DFT results

Measurements on Si3N4 (amorphous) find a band gap of 5.0 eV (approximate value). At the PBEsol level, willemite-II Si₃N₄ (I4̄3d) shows a theoretical band gap of 4.0 eV.
At the r2SCAN level, a freestanding sheet of FeCoTe₂ (remark: doubtful) shows a theoretical band gap of 0.0 eV.
According to HSE06@PBE, SnGeSi₂O₈ (Pmmm) has a theoretical band gap of 4.3 eV.
At the HSE06 level, a freestanding sheet of Bi₄Sb₂Te₉ shows a theoretical band gap of 1.2 eV.
According to HSE06, HfTi3O8 (Cmmm) (+1% biaxial strain in the (001) plane) has a theoretical band gap of 3.5 eV.
According to HSE06@PBE, B4N3P (Cm) (-0.75% biaxial strain in the (001) plane) has a theoretical band gap of 2.0 eV.
According to HSE06, a freestanding sheet of SnZnSSe (uniaxial ΔL/L0 = -1% along the in-plane direction orthogonal to a shortest lattice vector) has a theoretical band gap of 0.7 eV.
Measurements on unstrained SiC (6H, P63mc) find a band gap of 2.9 eV. According to HSE06@PBE, 6H-SiC (P63mc) (+1.5% biaxial strain in the (0001) plane) has a theoretical band gap of 2.9 eV.